{"formula": "CaO6Pt2Sr", "sg": "P-6m2, hexagonal", "xc": "PBEsol", "lowest optical phonon at the zone centre (negative if imaginary) [cm⁻¹]": -137.8}
{"formula": "cubic Laves phase Ir2Y", "xc": "MACE-MPA-0 (machine-learned potential)", "remark": "without LO-TO splitting", "highest zone-center phonon frequency [cm-1]": 219}
{"formula": "IrNbO8Ru2", "sg": "Cmm2, orthorhombic", "case": "-1% [001] uniaxial strain", "xc": "SevenNet-l3i5 (machine-learned potential)", "energy relative to the unstrained cell [meV/atom]": 0.502, "uniaxial stress, positive in tension [GPa]": -1.387}
{"formula": "Eu2LiSn7", "sg": "P-4m2, tetragonal", "xc": "PBE+U", "lattice constant a [Å]": 4.572, "lattice constant c [Å]": 14.44}
{"formula": "GeO6Si2", "sg": "C2, monoclinic", "xc": "HSE06@PBE", "calculated smallest direct gap [eV]": 6.479}
{"formula": "MnMo3NbTa", "sg": "R3m, rhombohedral", "xc": "PBE", "density of states within about 0.2 eV of the Fermi level [states/eV per atom]": 1.092, "spin polarisation near the Fermi level [%]": 23.15, "largest spin moment on one atom [μB]": 1.693}
{"formula": "BiFe3GaMn3", "sg": "P-6m2, hexagonal", "xc": "PET-OMat-S (machine-learned potential)", "formation energy [eV/atom]": 0.21}
{"formula": "Al4C2Si", "sg": "R3m", "xc": "PET-MAD-S 1.6 (machine-learned potential)", "shear modulus (Hill average) [GPa]": 34.74, "Young's modulus (Hill average) [GPa]": 93.68, "elastic constant C11 [GPa]": 167.1, "elastic constant C12 [GPa]": 58.04, "elastic constant C13 [GPa]": 70.69, "elastic constant C33 [GPa]": 199.9}